Computed values

Calculations on InN(0001)B (P6_3mc) with an Ir(111) (Fm-3m) overlayer, lattice match 2 with r²SCAN+rVV10 with HSE06 band edges (remark: this method failed a lab check: a barrier's change between two metals on one substrate) yield an n-type Schottky barrier height of -0.764 eV and a p-type Schottky barrier height of 1.45 eV.